Simulation summary

When NiTaH (Cm) (on the lattice of TaVH) is calculated with PBEsol, the calculated band gap is 0.00 eV.

We ran optB88-vdW on GePb₄C (P3m1) and found that its calculated band gap is 0.00 eV.

We ran HSE06@PBE on Y3AlO6 (Cm) (+1.2% biaxial strain in the (001) plane) and found that its calculated smallest direct gap is 5.522 eV.

When Si₂GeP₄ (P2₁/m) (+4.5% uniaxial strain along [001]) is calculated with PBE, the energy relative to the unstrained cell is 6.214 meV/atom and the uniaxial stress, positive in tension is 1.851 GPa.

We ran AM05 on NiO (Fm-3m) (remark: not the ground state) and found that its net magnetic moment is 0.09 μB per atom.

We ran PET-MAD-S 1.6 (machine-learned potential) on AlRu₂Mo (Fm3̄m) and found that its longitudinal speed of sound in a polycrystal is 5.930 km/s, its transverse speed of sound in a polycrystal is 3.010 km/s and its elastic Debye temperature is 415.0 K.

We ran vdW-DF-cx on Al₃InN₄ (P6̄m2) and found that its mean electron effective mass is 0.22 electron masses.

We ran PBEsol on orthorhombic strontium zirconium trioxide (Pnma) (+0.75% uniaxial strain along [010]) (remark: doubtful) and found that its mean electron effective mass is 0.69 electron masses.